{"formula": "Bi(PO3F)(IO3)", "sg": "P21/c, monoclinic", "xc": "r2SCAN+rVV10", "formation energy [eV/atom]": -1.6}
{"formula": "MgAl2S4 (magnesium aluminum sulfide)", "sg": "R-3m, rhombohedral", "xc": "rev-vdW-DF2", "formation energy [eV/atom]": -1.3}
{"formula": "LaNiPO", "sg": "P4/nmm, tetragonal", "xc": "DFT (r2SCAN)", "formation energy [eV/atom]": -2.1}
{"formula": "Cu37Ga9Si6 (copper gallium silicide)", "sg": "P3, trigonal", "xc": "DFT (r2SCAN)", "width of the hyperbolic range of photon energy [eV]": 0.00, "chroma C*": 5, "lightness L*": 83, "redness a*": 1, "yellowness b*": 5, "least plasma energy over polarisations [eV]": 4.49}
{"formula": "RbKLiFeF6", "sg": "F-43m", "xc": "DFT (r2SCAN)", "formation energy [eV/atom]": -3.0}
{"formula": "HfZrO", "sg": "P21/c", "xc": "DFT (r2SCAN)", "shear modulus [GPa]": 105, "Young's modulus [GPa]": 263}
{"formula": "Nb3VO5 (niobium vanadium oxide)", "sg": "P-1, triclinic", "xc": "r2SCAN+U", "density [g/cm³]": 6.16, "energy above competing phases [meV/atom]": 154, "states at Fermi level [per eV per atom]": 0.08}
{"formula": "La2Ti2SiO9", "sg": "C2/m, monoclinic", "xc": "an independent-particle absorption spectrum (r2SCAN, shifted to HSE06's gap)", "calculated height of the onset of absorption above the band gap [eV]": 0.25, "birefringence at 589 nm": 0.109, "refractive index at 589 nm": 2.11}
{"formula": "Ba2GeP4", "sg": "I-42d", "case": "temperature: 300", "xc": "derived from AMSET without the carriers' screening of phonons (r2SCAN's bands fitted to HSE06's, with spin-orbit coupling), and from the phonons' Boltzmann equation (r2SCAN)", "peak figure of merit with electrons at 600 K for the lattice scaled from 300 K": 0.48}
{"formula": "BiScO4 (bismuth scandium oxide)", "sg": "Cmmm, orthorhombic", "xc": "DFT (r2SCAN)", "volume [Å³/atom]": 13}
{"formula": "Li3MgNiO2F3", "sg": "I4mm, tetragonal", "xc": "DFT (r2SCAN)", "shear modulus [GPa]": 80, "Young's modulus [GPa]": 194}
{"formula": "RaNiO(O2)", "sg": "Cmc21", "xc": "Boltzmann equation in r2SCAN+U", "share of the lattice thermal conductivity that is tunnelling between modes at 300 K by the Boltzmann equation in r2SCAN+U [%]": 12.00, "mean width of the phonons, as a share of their frequency, in r2SCAN+U at 300 K [%]": 5.0}